Computed values

Formula	Space group	System	Method	Remark	Reaction energy ΔE for decomposition releasing solid S in the random-phase approximation [eV per S atom]
Sb<sub>2</sub>Si<sub>3</sub>S<sub>6</sub>	I-43m, cubic	reaction: release_S	the RPA on a reaction (on r2SCAN's orbitals, with some energies from r2SCAN+rVV10)	from its rivals	1.17